At the GGA-PBEsol level, a neutral As vacancy (site 2 of 3) in In2PAs (Pm) (24-atom cell, from the pure elements) shows a ΔEf of 2.29 eV.
According to SevenNet-0 (machine-learned potential), the neutral Ir vacancy (site 2 of 2) in TiIrO₄ (No. 47) (24-atom supercell, referenced to the pure elements) has a ΔEf of 3.01 eV.
According to PET-OMat-S (machine-learned potential), the neutral Ir vacancy in TiIrSi₂ (No. 26) (32-atom supercell, referenced to the pure elements) has a ΔEf of 1.37 eV.
According to revTPSS, a neutral Ca interstitial in CaSbAsO6 (P312) (27-atom cell, from the pure elements) (remark: doubtful: it includes the strain energy of another functional's geometry) has a ΔEf of -0.28 eV.
At the GGA-PBE level, a neutral Ge vacancy (site 1 of 2) in 4H-Ge (P63/mmc) (32-atom cell, from the pure elements) shows a ΔEf of 2.14 eV.
According to rSCAN, the neutral O vacancy in H₂MnO₂ (No. 12) (30-atom supercell, referenced to the pure elements) (remark: doubtful: it includes the strain energy of another functional's geometry) has a ΔEf of 3.75 eV.
At the SevenNet-0 (machine-learned potential) level, neutral Zn on the Al site in ZnCdGaAl₃O₈ (No. 160) (28-atom supercell, referenced to the pure elements) shows a ΔEf of 5.35 eV.
At the SevenNet-l3i5 (machine-learned potential) level, the neutral Al vacancy (site 3 of 6) in Al₃AsSb₂ (No. 156) (48-atom supercell, referenced to the pure elements) shows a ΔEf of 1.54 eV.
According to GGA-PBE, neutral Mg on the Zn site in MgZnO₂ (No. 166) (32-atom supercell, referenced to the pure elements) has a ΔEf of -2.91 eV.
At the r²SCAN level, a neutral Al interstitial in Al₄PAs₃ (No. 38) (64-atom supercell, referenced to the pure elements) shows a ΔEf of 3.83 eV.
At the PBE+D3 level, a neutral Se-on-Sb antisite (6-fold site) in Sb2SSeTe (R3m) (35-atom cell, from the pure elements) (remark: doubtful: it includes the strain energy of another functional's geometry) shows a ΔEf of 1.49 eV.
At the rev-vdW-DF2 level, the neutral Mo vacancy in W₄MoN₅ (No. 187) (40-atom supercell, referenced to the pure elements) (remark: doubtful: it includes the strain energy of another functional's geometry) shows a ΔEf of -0.88 eV.